Calculations on $\mathrm{Cu_{Zn}}$-$\mathrm{Li_{Zn}}$ in ZnO (zinc oxide) (charge 0, spin 1, about Cs symmetry, nucleus: Zn with 4 O at 1.96 to 2.01 Å, 3.3 Å from the atom with the most spin, mean of 2 alike) with PBEsol on HSE06 geometries (remark: the isotropic part lacks core polarization) yield an isotropic hyperfine coupling constant of ⁶⁷Zn of -2.91 MHz and an axial hyperfine parameter b(⁶⁷Zn) (where A∥ = a + 2b) of -0.44 MHz.